Task: estimate the DFT (r2SCAN) result for Cu1 S4 Ti1 Zr1 (Imma, No. 74).
Answer: electronic density of states near the Fermi level (within about 0.4 eV) 0.463 states/eV per atom

Q: What does DFT (r2SCAN) give for a neutral V vacancy in MgVCo2 (P4/mmm) (32-atom cell) (remark: doubtful)?
A: The electronic density of states near the Fermi level (within about 0.4 eV) is 0.680 states/eV per atom, the degree of spin polarisation around EF is -1.52 %, the net magnetic moment of the simulation cell (spin only) is 7.58 Bohr magnetons and the maximum local spin moment is 0.995 Bohr magnetons.

Q: What does r²SCAN+SOC give for Hf5Ti2C7 (P-1)?
A: The electronic density of states near the Fermi level (within about 0.4 eV) is 0.130 states/eV per atom.

Q: What does vdW-DF-cx give for Ge2 N1 Sc2 Y2 (I4/mmm, No. 139)?
A: The electronic density of states near the Fermi level (within about 0.4 eV) is 0.630 states/eV per atom.

Task: estimate the DFT (LDA) result for VTeSe4 (P-1).
Answer: electronic density of states near the Fermi level (within about 0.4 eV) 0.426 states/eV per atom

Task: estimate the hybrid DFT (HSE06) result for a Cl_N center in La1 N1 Ni1 (P42/mmc, No. 131) (1 in 8).
Answer: electronic density of states near the Fermi level (within about 0.4 eV) 0.251 states/eV per atom

Task: estimate the DFT-PBEsol result for an O_i^0 center in Bi3 Ga3 Sc10 (P-62m, No. 189) (32-atom cell).
Answer: electronic density of states near the Fermi level (within about 0.4 eV) 0.746 states/eV per atom

Task: estimate the HSEsol result for a Ni_Pt center in Pt1 Si3 Y2 (P6/mmm, No. 191) (1 in 4).
Answer: electronic density of states near the Fermi level (within about 0.4 eV) 0.285 states/eV per atom